Calculated properties

According to the mean of r²SCAN and BEEF-vdW, O/Re(1 ML)/W(110) (ε = -4.8%) has an adsorption energy ΔE_O at θ = 1/4 ML of -3.15 eV, a differential O adsorption energy from 1/4 to 1/2 ML of -2.98 eV, an energy of adsorption of additional oxygen from 1/2 up to 1 monolayer coverage of -2.34 eV, an adsorption-induced work-function shift ΔΦ at θ = 1/4 ML of 0.14 eV, an out-of-plane O vibration frequency at 1/4 monolayer of 547 cm⁻¹ and an energy change ΔE for reversing the order of the top two layers beneath an oxygen adlayer of -0.11 eV per atom.
According to r²SCAN (VASP), O/Fe(1 ML)/Cu(111) (ε = +9%) has an adsorption energy ΔE_O at θ = 1/4 ML of -3.88 eV, a differential O adsorption energy from 1/4 to 1/2 ML of -3.21 eV, an energy of adsorption of additional oxygen from 1/2 up to 1 monolayer coverage of -1.85 eV and an out-of-plane O vibration frequency at 1/4 monolayer of 412 cm⁻¹.